DFT results

the reaction Co(acac)2(g) + 2 SiH3Cl(g) → CoSi2(s) + 3 C2H2(g) + 4 CO(g) + 6 H2(g) + 2 HCl(g) (acac: acetylacetonate) was studied in RPBE//rev-vdW-DF2 (remark: this method missed its lab check, putting depositions too far uphill), where its electronic energy of reaction equals 11.54 eV, its reaction Gibbs energy at 200 °C with all gaseous species at partial pressures of 1 bar equals 2.04 eV, its reaction Gibbs energy at 300 °C with all gaseous species at partial pressures of 1 bar equals 0.37 eV and its reaction Gibbs energy at 400 °C with all gaseous species at partial pressures of 1 bar equals -1.31 eV.
the reaction Rh(EtCp)(cod)(g) + 81/2 O3(g) → Rh(s) + 15 CO2(g) + 81/2 O2(g) + 21/2 H2O(g) (cod: 1,5-cyclooctadiene) was studied in optB88-vdW//rev-vdW-DF2 (remark: this method missed its lab check, putting depositions too far uphill), where its electronic energy of reaction equals -138.73 eV, its reaction Gibbs energy at 200 °C with all gaseous species at partial pressures of 1 bar equals -155.30 eV, its reaction Gibbs energy at 300 °C with all gaseous species at partial pressures of 1 bar equals -158.90 eV and its reaction Gibbs energy at 400 °C with all gaseous species at partial pressures of 1 bar equals -162.40 eV.
the reaction Ta(CH3)3Cl2(g) + 5 AlI3(g) → Ta(s) + 3 Al(CH3)I2(g) + 2 AlClI2(g) + 5/2 I2(g) was studied in rev-vdW-DF2 (remark: this method missed its lab check, putting depositions too far uphill), where its electronic energy of reaction equals 3.25 eV, its reaction Gibbs energy at 200 °C with all gaseous species at partial pressures of 1 bar equals 2.11 eV, its reaction Gibbs energy at 300 °C with all gaseous species at partial pressures of 1 bar equals 1.87 eV and its reaction Gibbs energy at 400 °C with all gaseous species at partial pressures of 1 bar equals 1.64 eV.
the reaction MoCp(CO)2(NO)(g) → Mo(s) + 1/2 C2H4(g) + C2H2(g) + HCN(g) + 3 CO(g) was studied in rev-vdW-DF2 (remark: this method missed its lab check, putting depositions too far uphill), where its electronic energy of reaction equals 5.37 eV, its reaction Gibbs energy at 200 °C with all gaseous species at partial pressures of 1 bar equals 1.66 eV, its reaction Gibbs energy at 300 °C with all gaseous species at partial pressures of 1 bar equals 0.96 eV and its reaction Gibbs energy at 400 °C with all gaseous species at partial pressures of 1 bar equals 0.27 eV.
Within rev-vdW-DF2, the reaction MoH2Cp2(g) + 7 SiHCl3(g) → MoSi2(s) + 5 SiCl4(g) + 5 C2H2(g) + 4 H2(g) + HCl(g) (remark: this method missed its lab check, putting depositions too far uphill) is found to have an electronic energy of reaction of 10.07 eV, a reaction Gibbs energy at 200 °C with all gaseous species at partial pressures of 1 bar of 4.98 eV, a reaction Gibbs energy at 300 °C with all gaseous species at partial pressures of 1 bar of 4.05 eV and a reaction Gibbs energy at 400 °C with all gaseous species at partial pressures of 1 bar of 3.10 eV.
Within r2SCAN+rVV10//rev-vdW-DF2, the reaction 3 Ir(EtCp)(cod)(g) + 5 SiH2Cl2(g) → Ir3Si5(s) + 3 cyclo[C(CHCH3)CHCHCHCH](g) + 3 CHCCCH(g) + 6 C2H2(g) + 21/2 H2(g) + 10 HCl(g) (cod: 1,5-cyclooctadiene) (remark: this method missed its lab check, putting depositions too far uphill) is found to have an electronic energy of reaction of 37.01 eV, a reaction Gibbs energy at 200 °C with all gaseous species at partial pressures of 1 bar of 15.93 eV, a reaction Gibbs energy at 300 °C with all gaseous species at partial pressures of 1 bar of 12.24 eV and a reaction Gibbs energy at 400 °C with all gaseous species at partial pressures of 1 bar of 8.51 eV.
Within r2SCAN+rVV10//rev-vdW-DF2, the reaction 3 Mo(CO)6(g) + 1/2 Si2H6(g) → Mo3Si(s) + 18 CO(g) + 3/2 H2(g) (remark: this method missed its lab check, putting depositions too far uphill) is found to have an electronic energy of reaction of 14.17 eV, a reaction Gibbs energy at 200 °C with all gaseous species at partial pressures of 1 bar of 2.42 eV, a reaction Gibbs energy at 300 °C with all gaseous species at partial pressures of 1 bar of 0.19 eV and a reaction Gibbs energy at 400 °C with all gaseous species at partial pressures of 1 bar of -2.01 eV.
Within r2SCAN+rVV10//rev-vdW-DF2, the reaction Ru(C6H6)(chd)(g) + 24 O3(g) → Ru(s) + 12 CO2(g) + 7 H2(g) + 24 O2(g) (chd: 1,3-cyclohexadiene) (remark: this method missed its lab check, putting depositions too far uphill) is found to have an electronic energy of reaction of -90.46 eV, a reaction Gibbs energy at 200 °C with all gaseous species at partial pressures of 1 bar of -103.04 eV, a reaction Gibbs energy at 300 °C with all gaseous species at partial pressures of 1 bar of -105.50 eV and a reaction Gibbs energy at 400 °C with all gaseous species at partial pressures of 1 bar of -107.93 eV.
the reaction Rh(C2H4)2Cp(g) + Al(CH3)3(g) + 20/17 H2(g) → RhAl(s) + 19/17 CpH(g) + 2 C2H4(g) + 41/17 CH4(g) was studied in r2SCAN+rVV10//rev-vdW-DF2 (remark: this method missed its lab check, putting depositions too far uphill), where its electronic energy of reaction equals -3.22 eV, its reaction Gibbs energy at 200 °C with all gaseous species at partial pressures of 1 bar equals -4.47 eV, its reaction Gibbs energy at 300 °C with all gaseous species at partial pressures of 1 bar equals -4.75 eV and its reaction Gibbs energy at 400 °C with all gaseous species at partial pressures of 1 bar equals -5.01 eV.
the reaction Ta(CH3)3Cl2(g) + Si2Cl6(g) + 11/2 H2(g) → TaSi2(s) + 3 CH4(g) + 8 HCl(g) was studied in r2SCAN+rVV10//rev-vdW-DF2 (remark: this method missed its lab check, putting depositions too far uphill), where its electronic energy of reaction equals 2.33 eV, its reaction Gibbs energy at 200 °C with all gaseous species at partial pressures of 1 bar equals 0.38 eV, its reaction Gibbs energy at 300 °C with all gaseous species at partial pressures of 1 bar equals -0.07 eV and its reaction Gibbs energy at 400 °C with all gaseous species at partial pressures of 1 bar equals -0.50 eV.
Within RPBE//rev-vdW-DF2, the reaction Ir(C2H4)2Cp(g) + 1/2 H2(g) → Ir(s) + CpH(g) + 2 C2H4(g) (remark: this method missed its lab check, putting depositions too far uphill) is found to have an electronic energy of reaction of -0.34 eV, a reaction Gibbs energy at 200 °C with all gaseous species at partial pressures of 1 bar of -1.60 eV, a reaction Gibbs energy at 300 °C with all gaseous species at partial pressures of 1 bar of -1.85 eV and a reaction Gibbs energy at 400 °C with all gaseous species at partial pressures of 1 bar of -2.10 eV.
Within rev-vdW-DF2, the reaction Ru3(CO)12(g) → 3 Ru(s) + 6 C(s) + 6 CO2(g) (remark: this method missed its lab check, putting depositions too far uphill) is found to have an electronic energy of reaction of -5.62 eV, a reaction Gibbs energy at 200 °C with all gaseous species at partial pressures of 1 bar of -7.98 eV, a reaction Gibbs energy at 300 °C with all gaseous species at partial pressures of 1 bar of -8.47 eV and a reaction Gibbs energy at 400 °C with all gaseous species at partial pressures of 1 bar of -8.93 eV.